| crystal | space group | theory | G [GPa] | E [GPa] |
|---|---|---|---|---|
| Cu₃MoO₄ | #2 | r2SCAN+U | 27 | 75 |
| LaSbSiO₆ | #149 | r2SCAN meta-GGA | 70 | 184 |
| PtTi9O20 | P21212 | r2SCAN meta-GGA | 95 | 251 |
| Zr₂Si | #140 | r2SCAN meta-GGA | 95 | 230 |